{"compound": "amorphous gallium zinc oxide with an atomic Ga:Zn ratio of 1:1", "system": "Ga atom (neighbours O at 1.82, 1.85 and 1.86 Å; H at 1.65 Å; nearest metal Zn at 3.03 Å; 1.65 Å from the defect) at an O vacancy holding one H (charge +1; as H on metal; the missing O was bonded to 2 Ga and 1 Zn; nearest metals Zn at 1.9 Å, Ga at 2.0 Å, Ga at 3.1 Å, Zn at 3.3 Å and Zn at 3.5 Å)", "method": "HSE06 on r²SCAN geometries", "remark": "such values missed their lab check; a learned potential made the glass", "quadrupole coupling C_Q of ⁷¹Ga [MHz]": -9.8, "field-gradient asymmetry η": 0.27}